First-principles data

| compound | space group | case | functional | result | experimental value |
|---|---|---|---|---|---|
| H2CdO2 | Cm | +1% biaxial strain in the (001) plane | GW (G0W0 from PBEsol) | theoretical lowest direct bandgap 3.446 eV | - |
| polar orthorhombic HfO2 | Pca21, No. 29 | - | r²SCAN | lowest ω_opt(Γ) (< 0 if imaginary) 122.0 cm^-1; isotropic average of the lattice thermal conductivity tensor at 300 K 11.27 W/m·K; average κL at 300 K (isotopically pure) 11.30 W/m·K | HfO2 (phase not stated): thermal conductivity 1.7 W/(m K) (298 K, typical insulator ceramic, specific gravity 9.0) |